formula	symmetry	case	method	heat of solution of oxygen on the nitrogen sublattice [eV]	heat of solution of oxygen on the nitrogen sublattice at the solubility limit [eV]	relaxation volume of O on the N site [Å^3]
Y$_{4}$HfN$_{5}$	I4	dilute solid solution of oxygen	DFT-r2SCAN	-6.24	0.35	-1.3